Simulation summary

- SrCa$_{2}$YTe$_{4}$ (P2/m): r2SCAN+rVV10 elastic constant (C44) 40.1 GPa, elastic constant (C55) 39.2 GPa, elastic constant (C66) 29.7 GPa, elastic constant (C15) -14.4 GPa, elastic constant (C25) 15.3 GPa, elastic constant (C35) -0.3 GPa
- Rb$_{2}$Pb(CO$_{3}$)$_{2}$ (R$\bar{3}$m): HSE06 theoretical least direct gap 5.09 eV, theoretical band gap with spin-orbit coupling 4.57 eV, theoretical least direct gap with spin-orbit coupling 4.73 eV
- SrMgPd (Pnma): r2SCAN states at the Fermi level per eV per atom of its element (Sr 4d) 0.46, states at the Fermi level per eV per atom of its element (Pd 4d) 0.091
- RbNI (P2$_{1}$/c): r2SCAN+rVV10 nearest neighbours (N–N) 1.09 Å, nearest neighbours (Rb–N) 3.16 Å, nearest neighbours (Rb–I) 3.61 Å
- RbCeMnO$_{4}$ (Imma): r2SCAN+U shifted to the HSE06 gap refractive index at 589 nm (along a) 2.04, refractive index at 589 nm (along b) 2.11, refractive index at 589 nm (along c) 2.29
- K2HoYSe4 (P2/m): r2SCAN+rVV10 shifted to the HSE06 gap (remark: 4f levels left out) theoretical onset above band gap 0.82 eV, onset of direct absorption at 10 per μm 3.64 eV, direct absorption at 589 nm 0.00 per μm, efficiency of an ideal solar cell 0.5 μm thick by direct absorption 0.8 %
- Sr$_{2}$Pt$_{3}$O$_{8}$ (R$\bar{3}$m): HSE06 theoretical band gap 2.4 eV
- C16H19IO3S (P-1): r2SCAN+rVV10 electrons per atom (filled shells, S 3p) 1.6, band centre from the valence band top (filled shells, S 3p) -7.34 eV, electrons per atom (filled shells, I 5p) 4.9, band centre from the valence band top (filled shells, I 5p) -1.80 eV
- AgCo(SeO$_{4}$)$_{2}$ (C2/m): r2SCAN+U shifted to the HSE06 gap refractive index at 589 nm (nearly perpendicular to the ab plane) 1.35, refractive index at 589 nm (along b) 1.86, refractive index at 589 nm (at 5° from a) 2.26
- rhombohedral KAg2RhCl6 (No. 148): r2SCAN+rVV10 formation energy -1.1 eV/atom
- Rb$_{6}$Cu$_{2}$O$_{5}$ (Cm): r2SCAN nearest neighbours (Cu–O) 1.84 Å, nearest neighbours (Rb–O) 2.70 Å
- Rb2ZrBr2Cl4 (I4/mmm): r2SCAN+rVV10 electron effective mass 1.90 m_e
- Rb$_{3}$Pu$_{2}$O$_{7}$ (I4/mmm): r2SCAN formation energy -2.5 eV/atom
- ThRh$_{2}$Si$_{2}$ (I4/mmm): r2SCAN electrons per atom (filled shells, Si 3p) 2.7, band centre from the Fermi level (filled shells, Si 3p) -3.90 eV
- olivine MgMnGeO$_{4}$: r2SCAN+U electron mass (along c) 0.36 m_e, electron mass (along b) 0.40 m_e, electron mass (along a) 0.41 m_e
- AmI3 (R-3): r2SCAN+rVV10 formation energy -1.3 eV/atom
- Ba4AgAuO6 (Cmcm): r2SCAN electron mass (along c) 1.6 m_e, electron mass (along a) 1.8 m_e, electron mass (along b) 2.7 m_e
- GdCuW$_{2}$O$_{8}$ (P$\bar{1}$): r2SCAN site moments (Gd) 6.86 μB
- Pr5C2Cl9 (P-1): r2SCAN bulk over shear modulus 2.11, longitudinal sound speed 3.77 km/s, transverse sound speed 2.03 km/s, mean sound speed 2.27 km/s, Debye temperature 233 K, minimum lattice thermal conductivity 0.52 W/(m K)
- NiIrSe$_{4}$ (P2/m): r2SCAN+rVV10 electrons per atom (filled shells, Ni 3d) 8.6, band centre from the Fermi level (filled shells, Ni 3d) -2.42 eV, electrons per atom (filled shells, Ir 5d) 7.6, band centre from the Fermi level (filled shells, Ir 5d) -2.90 eV, electrons per atom (filled shells, Se 4p) 4.3, band centre from the Fermi level (filled shells, Se 4p) -3.65 eV
- Cs$_{2}$AcNp$_{3}$O$_{12}$ (C2/m), 237Np Mössbauer spectrum: r2SCAN mean isomer shift against NpAl2 -65 mm/s
- Sc$_{2}$Mn$_{3}$Si (C2): r2SCAN resistivity times mean free path along worst axis 67.9 ×10⁻¹⁶ Ω m²
- Mg$_{2}$HfO$_{4}$ (C2/m): HSE06 theoretical band gap 5.5 eV
- monoclinic Tb5DyN6 (No. 12): HSE06 (remark: 4f levels left out) theoretical band gap 0.8 eV
- FePtCu$_{2}$ (I$\bar{4}$m2): r2SCAN shear modulus 62.8 GPa, Young's modulus 170 GPa, Poisson ratio 0.35, density 12.3 g/cm³, hydrostatic bulk modulus 189 GPa, universal anisotropy index 1.1
- C$_{14}$H$_{24}$N$_{6}$Rb$_{2}$ (P$\bar{1}$): r2SCAN+rVV10 elastic constant (C11) 27.9 GPa, elastic constant (C12) 13.0 GPa, elastic constant (C13) 7.2 GPa, elastic constant (C22) 33.7 GPa, elastic constant (C23) 4.6 GPa, elastic constant (C33) 34.1 GPa
- WN (Pm-3m): r2SCAN absorption of a small sphere in water (400 to 700 nm) 8.3 μm²/μm³, absorption of a small sphere in water (700 to 1350 nm) 7.2 μm²/μm³
- SrBiF5 (C2/c): r2SCAN electron effective mass 1.40 m_e
- CsLiGd2S4 (Cmcm): r2SCAN+rVV10 shifted to the HSE06 gap onset of direct absorption at 1 per μm 3.23 eV, theoretical onset above band gap 0.42 eV, onset of direct absorption at 10 per μm 3.74 eV, direct absorption at 589 nm 0.00 per μm, efficiency of an ideal solar cell 0.5 μm thick by direct absorption 2.6 %
- V2OF5 (C2): r2SCAN+U shifted to the HSE06 gap onset of direct absorption at 1 per μm 2.85 eV, theoretical onset above band gap 0.09 eV, onset of direct absorption at 10 per μm 3.19 eV, direct absorption at 589 nm 0.00 per μm, efficiency of an ideal solar cell 0.5 μm thick by direct absorption 5.9 %
- ScGaO$_{3}$ (P6$_{3}$/mmc): r2SCAN shifted to the HSE06 gap refractive index at long wavelengths 1.95, electronic permittivity 3.80, refractive index at 589 nm 1.98, birefringence at long wavelengths 0.051, birefringence at 589 nm 0.050, Abbe number 40
- TiVGaC (P$\bar{6}$m2): r2SCAN electrons per atom (filled shells, Ga 4p) 2.3, band centre from the Fermi level (filled shells, Ga 4p) -3.12 eV, electrons per atom (filled shells, C 2p) 3.3, band centre from the Fermi level (filled shells, C 2p) -4.16 eV